Simulation summary

o-hafnium(IV) oxide (space group Pca21), N–C complex (NO–CO), charge 0, spin 1/2, on the O site with 4 Hf at a mean 2.18 Å and the O site with 4 Hf at a mean 2.18 Å, about C1 symmetry, nucleus: Hf with 6 O at 2.02 to 2.22 Å and 1 N at 2.41 Å, 3.62 Å from the atom with the most spin
functional: r²SCAN on HSE06 geometries
remark: the electron may be partly the host's own; the isotropic part lacks core polarization
A_iso(¹⁷⁷Hf): 34.1 MHz
dipolar ¹⁷⁷Hf hyperfine coupling constant T (A∥ = a_iso + 2T): 1.85 MHz